Task: estimate the HSE06 on r2SCAN+rVV10 geometries result for an M-phase (P21/c) HfO2 (100) film with 6 layers of metal ions and vacuum on both sides (with 1 × (3 O replaced by 2 N) on each face per 27 Å² cell) (remark: not checked against measurements; the k-mesh can miss a band edge).
Answer: average ionization potential of the two surfaces 6.10 eV and average electron affinity (EA) of the top and bottom surfaces 2.49 eV

Task: estimate the one-shot HSE06 on r2SCAN+rVV10 orbitals and geometries result for a free-standing (011) slab of antipolar orthorhombic (Pbca) Hf0.5Zr0.5O2 with 8 cation layers (indexed on a 10.0 × 5.2 × 5.1 Å cell, Hf and Zr in alternate planes, with 3 H2O taken up on each face per 73 Å² cell) (remark: this method missed its lab check; sensitive to the arrangement of H; the k-mesh can miss a band edge).
Answer: ionisation energy I from bulk E_v at the face with higher E_vac 7.61 eV and bulk-referenced ionization potential on the side with the lower vacuum level 7.50 eV